Calculated properties

- NaNbCl6 (P2_1/c, No. 14), free-standing 2D crystal, 1-layer slab: PBE+D3(BJ) conduction band minimum below the vacuum level 5.35 eV
- ZnCdBi4O12 (Pm, No. 6): r²SCAN density 8.065 g/cm3, nearest-neighbor distance averaged over all atoms 2.102 Å, unit-cell parameter a 5.438 Å, b lattice parameter 7.940 Å, c lattice constant 5.750 Å, angle β between the conventional lattice vectors a and c 90.42 degrees
- Hf3Si2 (P4/mbm), (100) surface, 7.0 Å film: r²SCAN work function φ 3.86 eV
- hexagonal GeSb4Te7 (P-3m1, No. 164), manganese-for-antimony substitution (Mn_Sb) (site 2 of 2), 1/12 substitution: PBE (remark: doubtful: the moment doesn't fit the electron count, so bands are partly filled on this k-mesh) computed HOMO-LUMO gap 0.000 eV
- MgCr2S4 (Fd-3m, No. 227): vdW-DF-C09 maximum atom-resolved spin moment 2.892 μB
- Mg2AsI (P3m1, No. 156), neutral iodine monovacancy (V_I), 36-atom simulation cell: mBJ total spin magnetic moment of the cell 1 μB, maximum atom-resolved spin moment 0.070 μB
- TiGe2O6 (C2), (001) surface, 5.8 Å film: LDA computed band-gap energy 2.48 eV
- TaRuN(100) (P4/nmm, No. 129), d_slab = 4.5 Å: PET-OMat-S (machine-learned potential) surface energy 2.54 J/m²